First-principles data

When a (0001)-oriented InPrTe₂ surface [R-3m, No. 166] is calculated with r2SCAN+rVV10 (remark: 4f levels left out), the ionization potential (IP) is 4.03 eV.
When a (0 0 1)-oriented MnAc₂O₅ surface [Pnma, No. 62] is calculated with r2SCAN+rVV10, the ionization potential (IP) is 3.63 eV.
We ran DFT-r2SCAN on a (10-14)-oriented Sr₂NI surface [R-3m, No. 166] and found that its ionization potential (IP) is 3.48 eV.
We ran DFT-r2SCAN on a (0001)-oriented BeNaP surface [P6₃/mmc, No. 194] and found that its ionization potential (IP) is 1.69 eV.